First-principles data

PtGe2 (Pnnm), (0 1 0) slab, thickness t = 9.3 Å
functional: GGA-PBEsol
surface energy per unit area: 1.3 J m-2

InAl2N3 (Cmc21), neutral point defect V(N) (next to 3 Al and 1 In), 24-atom supercell, referenced to the pure elements
functional: GGA-PBE
remark: doubtful: it includes the strain energy of another functional's geometry
defect formation energy: 4.1 eV